Crystal & Case & Functional & Remark & Result \\
\hline
a-SiO2 with 4.1 F/nm² & ligand transfer F* + In(CH3)3 → CH3* + InF(CH3)2, which hands CH3 to a top Si atom (originally bonded to 3 O and 1 F), surface unit cell of 1.45 nm² & ωB97M-V//r2SCAN+rVV10 with a CCSD(T) cluster correction & r2SCAN+rVV10 missed its lab check on barriers; one patch of a glass that a learned potential made; the surface is metastable, as it has a lower form & E(TS) − E(adsorbed state) 1.48 eV; relative energy of the transition state, with the separated reactants as zero 0.78 eV; reverse barrier from the adsorbed products 1.27 eV; effective barrier including desorption, defined as the largest rise from any state to a later state 1.48 eV \\
Ge(110) surface with each topmost Ge atom bonded to one H atom & etch step (*Ge)(*GeH)GeF2 + HF(g) + HF(g) → (*GeH)GeF3 + *GeH + HF(g) (HF breaking the Ge-Ge back bond, with a second HF as the proton's relay; once the site has reacted with 1 HF), 1.36 nm² supercell & rev-vdW-DF2//r2SCAN+rVV10 & r2SCAN+rVV10 missed its lab check on barriers; a higher saddle may lie on the way; the relay never takes the proton & E_act (adsorbed reactants → TS) 1.59 eV; transition-state energy minus the sum of the isolated reactant energies 0.72 eV; activation energy Ea of the reverse reaction from an intermediate 1.58 eV \\